Pt4AgTiCu4 (Pmmm), at 20 GPa | r2SCAN meta-GGA (remark: without LO-TO splitting) | highest zone-center phonon frequency: 305 cm⁻¹
TiAu4Al3 (P4/mmm) | HSE06 hybrid DFT (remark: without LO-TO splitting) | highest zone-center phonon frequency: 276 cm⁻¹